Task: estimate the r²SCAN on r²SCAN+rVV10 geometries result for a free-standing (010) slab of monoclinic (P21/c) Hf₀.₅Zr₀.₅O₂ with 6 cation layers (Hf/Zr in alternate layers, double-sided adsorption, 3 H₂O per side, cell area 27 Å²) (remark: not checked against measurements).
Answer: energy relative to the bulk monoclinic (P21/c) phase and free H2O at 0 K -158.8 meV per cation

Task: estimate the r²SCAN result for a suspended (100)-oriented film, 1.84 nm in thickness, of Al₃Sc in Pm-3m, #221 (9 atomic layers, Al-terminated on both sides, T = 300 K, transport along [010], projected onto atomic spheres).
Answer: share of the ballistic conductance (layer 1 from the top, Al) 6.9 %, share of the ballistic conductance (layer 2 from the top, Al/Sc) 18.0 %, share of the ballistic conductance (layer 3 from the top, Al) 4.6 %, share of the ballistic conductance (layer 4 from the top, Al/Sc) 17.8 % and share of the ballistic conductance (layer 5 from the top, Al) 5.4 %

Q: What does HSE06 ΔSCF give for the mean line of the regular N atoms inside the GaN in a stack of (0001) GaN capped with Al₂SiO₅ (remark: one small model of the interface)?
A: The core-level N 1s binding energy (from the valence band maximum of GaN, calibrated to one measured line) is 395.26 eV.

Q: What does r²SCAN give for an In atom (neighbours O at 1.97, 2.04, 2.13 and 2.17 Å; nearest metal In at 3.16 Å; 2.5 Å from the defect) at an O vacancy (charge +1; the missing O was bonded to 1 In and 3 Zn; nearest metals Zn at 1.6 Å, Zn at 1.9 Å, In at 2.5 Å, Zn at 3.2 Å and Zn at 3.5 Å) in amorphous In-Ga-Zn-O (In:Ga:Zn = 2:1:2) (remark: not checked against measurements; a learned potential made the glass; this method's Ga and In couplings were 30 to 70% too small in two measured radicals; the isotropic part lacks core polarization; this form is never the stable one in HSE06)?
A: The isotropic ¹¹⁵In hyperfine coupling is 180 MHz, the principal ¹¹⁵In hyperfine value (smallest in size) is 165 MHz, the principal ¹¹⁵In hyperfine value (middle in size) is 169 MHz and the principal ¹¹⁵In hyperfine value (largest in size) is 205 MHz.

Task: estimate the r²SCAN+rVV10 result for a C atom (in C4H12NSi; bonded to N and 3 C) of the adsorbed product of the step O-H* + SiH2(NHtBu)2 → O-SiH2(NHtBu)* + tBuNH2 on α-cristobalite SiO₂(101) surface with 4.9 single silanol groups per nm² (areal coverage of 0.61 per square nanometer) (remark: the product may have lower forms).
Answer: bond length C-N 1.49 Å, bond length C-C 1.53 Å and height above the adsorbate-free surface's top heavy atom 2.7 Å

Q: What does HSE06 on r²SCAN geometries give for an O atom (bonded to 2 Ga; 3.18 Å from the defect) at interstitial H (charge -1; as H on metal; nearest metals In at 1.8 Å, In at 2.2 Å, Ga at 2.9 Å, In at 3.0 Å and Zn at 3.7 Å) in amorphous In-Ga-Zn-O (In:Ga:Zn = 3:1:1) (remark: such values missed their lab check; a learned potential made the glass; usually not the lowest form at this charge; includes a lasting rearrangement of the glass)?
A: The quadrupole coupling C_Q of ¹⁷O is -6.37 MHz.

Q: What does a collision-limit estimate on PBE0-D3(BJ) give for the gas-phase reaction InH2 → InH + H (remark: not checked against measurements)?
A: The log10 of an upper bound on the high-pressure rate constant in s⁻¹ (200 °C) is -0.7, the log10 of an upper bound on the high-pressure rate constant in s⁻¹ (300 °C) is 2.1 and the log10 of an upper bound on the high-pressure rate constant in s⁻¹ (400 °C) is 4.1.

Q: What does r²SCAN+rVV10 give for a single Cu adatom at an Mn-substituted B-type step of Cu(111), with every second edge atom replaced by Mn (remark: the added element's arrangement is assumed)?
A: The energy at the step's foot relative to the terrace is -0.639 eV.

Q: What does transition-state theory on ωB97M(2)//PBE0-D3(BJ) give for the gas-phase reaction Zr(NMe2)4 + H2O → Zr(NMe2)3(OH) + HNMe2 (remark: not checked against measurements; the reactants first form a complex; the barrier from the reactants' complex may be much higher)?
A: The log10 of the rate per molecule in s⁻¹ under 100 Pa of the co-reactant (200 °C) is 4.8, the log10 of the rate per molecule in s⁻¹ under 100 Pa of the co-reactant (300 °C) is 4.4 and the log10 of the rate per molecule in s⁻¹ under 100 Pa of the co-reactant (400 °C) is 4.1.

Task: estimate the TASK result for Al on Ga's site with added F near the interface of amorphous SiO2 on amorphous InGaZnO4 (model 2) (6.4 Å into the amorphous InGaZnO4 from interface 1) (remark: one site in one model; a metastable level in HSE06; the glass itself may hold the carrier; the passivant doesn't stay bonded at the defect; the same calculation in HSE06 missed its lab check).
Answer: transition level above valence band of amorphous InGaZnO4 (0/-1) 0.01 eV

Task: estimate the DD-PBE0 result for H_i defect in amorphous In-Zn oxide, cation ratio In:Zn = 1:1 (site average) (remark: a learned potential made the glass; not checked against measurements; some of its traps are shallow in r2SCAN, and may ionise in a larger cell).
Answer: transition level below conduction band (+1/-1) -0.67 eV, transition level below conduction band (+1/-1, after any downhill hop at each charge) -0.66 eV and transition level below conduction band (+1/-1, counting only the hydride at -1) -0.91 eV

Task: estimate the RPBE result for the Pt adatom on Al/Pt-terminated fluorite PtAl2(110) (bulk-terminated surface) (remark: the same calculation in r2SCAN missed its lab check on pure metals' adatoms; this ideal face wouldn't be stable in equilibrium).
Answer: migration barrier (along [-110]) 1.85 eV and migration barrier (across [-110]) 2.28 eV